First-principles data

bare W(110) versus amorphous SiO2 with 4.1 OH per nm², initial uptake of HfCl4 after the inhibitor 1-hexyne (100 Pa; a layer with a one-molecule gap in each cell wherever it stays), precursor at 10 Pa by transition-state theory on optB88-vdW//r²SCAN+rVV10 (no better than guessing on published processes) (remark: r2SCAN+rVV10 missed its lab check on sticking probabilities; first steps on ideal surfaces, not a film's selectivity; one patch of a glass that a learned potential made; the limits are for a further step that takes 1 s or no time; the slab has a lower form; this approach missed its lab check on selectivity; uptake on W(110) is rough) => lower bound on the orders of magnitude by which uptake is faster on W(110) than on SiO₂ at 150 °C -18.6, lower bound on the orders of magnitude by which uptake is faster on W(110) than on SiO₂ at 250 °C -18.5, lower bound on the orders of magnitude by which uptake is faster on W(110) than on SiO₂ at 350 °C -18.3, upper estimate of log10 of the uptake rate on W(110) relative to SiO₂ at 150 °C -16.1, upper estimate of log10 of the uptake rate on W(110) relative to SiO₂ at 250 °C -13.9, upper estimate of log10 of the uptake rate on W(110) relative to SiO₂ at 350 °C -12.3